Formula  Space group  Case  Method  Remark  Result
CdBeSe2  No. 115  (111) surface  r²SCAN+rVV10  -  surface energy per unit area 0.63 J/m²
Zn2GeTe4  No. 121  -  r²SCAN+rVV10  -  volume 30.3 Å³ per atom
Nb12GaAl3  No. 47  -  r2SCAN  -  net magnetization 0.00 μB/atom
antiperovskite Nd3TlN  -  -  r2SCAN  4f moments left out  net magnetization 0.00 μB/atom